* CuAlSeS (space group P-4): r2SCAN-L (remark: doubtful: it includes the strain energy of another functional's geometry) formation energy -0.82 eV per atom
* Ti3Cu (space group P4/mmm): DFT (LDA) (remark: doubtful: it includes the strain energy of another functional's geometry) formation energy -0.06 eV per atom